[HSE06] Pt1 Se2 Te2 Zr1 (P-3m1): density of states within about 0.4 eV of the Fermi energy = 0.207 states/eV per atom
[optB88-vdW] Au1 Rh2 Y5 (Fmmm), neutral Rh monovacancy (V(Rh)), 32 atoms/cell: density of states within about 0.4 eV of the Fermi energy = 0.998 states/eV per atom
[HSE06] Rh2 Sn4 Zn1 (R-3m), Cu substitutional on Zn (Cu(Zn)), 1 of 4 replaced: density of states within about 0.4 eV of the Fermi energy = 0.331 states/eV per atom
[GAM] Co2 Ni1 Ti1 (P4/mmm) (remark: doubtful): density of states within about 0.4 eV of the Fermi energy = 0.783 states/eV per atom, spin polarization ratio near the Fermi energy = -87.01 %, largest local spin magnetic moment μ_spin = 1.229 Bohr magnetons